First-principles data

DFT-LDA run on Ti2MoC3 [Pnma], (001) surface, 4.6 Å film finished: work function = 4.50 eV